DFT results

PBE run on Ag1 Al2 Cu1 (No. 10), -2.4% (001) biaxial strain finished: maximum distance from Cu to its first-shell neighbors = 2.900 angstrom, (001) out-of-plane strain = 3.965 %